Formula	Space group	Case	Functional	Result
iron cobalt nickel boride Fe3Co4NiB4	Cmm2, no. 35	neutral antisite Ni on the Fe sublattice (next to 4 B, 8 Co, 2 Fe and 1 Ni), calculated in a cell of 36 atoms	HSEsol	electronic DOS in a window of about ±0.4 eV centered on the Fermi energy 0.235 states/eV per atom; spin polarization near the Fermi level -13.52 %; total spin moment ms of the cell 39.51 μB; largest on-site spin moment 2.983 μB
calcium titanium rhodium arsenide Ca2TiRh4As3	P-4m2, no. 115	-	DFT (PBEsol)	electronic DOS in a window of about ±0.4 eV centered on the Fermi energy 0.591 states/eV per atom
intermetallic Tb4PtGa12	Im-3m, no. 229	-	DFT (r2SCAN)	electronic DOS in a window of about ±0.4 eV centered on the Fermi energy 0.887 states/eV per atom; spin polarization near the Fermi level -77.14 %; largest on-site spin moment 6.000 μB
intermetallic Hf4CoZn	P4/mmm, no. 123	-	DFT (r2SCAN)	electronic DOS in a window of about ±0.4 eV centered on the Fermi energy 0.627 states/eV per atom; spin polarization near the Fermi level -4.46 %; polycrystalline shear modulus in the Voigt-Reuss-Hill approximation 66.01 GPa; VRH Young's modulus 168.2 GPa; elastic modulus C11 223.4 GPa; elastic modulus C12 59.43 GPa
intermetallic SrCa2Pt9	C2/m, no. 12	Mg substituting for Ca, substitution level 1/6	HSEsol	electronic DOS in a window of about ±0.4 eV centered on the Fermi energy 0.433 states/eV per atom
Ca2Pt3PdZn4	C222	Al substituting for Zn (site 2 of 3), 1 in 12	N12	electronic DOS in a window of about ±0.4 eV centered on the Fermi energy 0.312 states/eV per atom
intermetallic NiZnAl4	Fddd, no. 70	Si substituting for Al, substitution level 1/16	DFT (PBEsol)	electronic DOS in a window of about ±0.4 eV centered on the Fermi energy 0.289 states/eV per atom
tantalum vanadium molybdenum carbide Ta4VMoC4	P-1, no. 2	-	BEEF-vdW	electronic DOS in a window of about ±0.4 eV centered on the Fermi energy 0.590 states/eV per atom
WC-type NbN	-	-	BEEF-vdW	electronic DOS in a window of about ±0.4 eV centered on the Fermi energy 0.155 states/eV per atom
Pt6GaAl	P4/mmm	-	revTPSS	electronic DOS in a window of about ±0.4 eV centered on the Fermi energy 0.564 states/eV per atom
intermetallic SrAu2ZnSn	I-4m2, no. 119	neutral antisite Sn on the Au sublattice, calculated in a cell of 25 atoms	DFT (PBEsol)	electronic DOS in a window of about ±0.4 eV centered on the Fermi energy 0.425 states/eV per atom
intermetallic CaGa2Sn	Pnma, no. 62	Mg substituting for Sn, substitution level 1/8	DFT (LDA)	electronic DOS in a window of about ±0.4 eV centered on the Fermi energy 0.281 states/eV per atom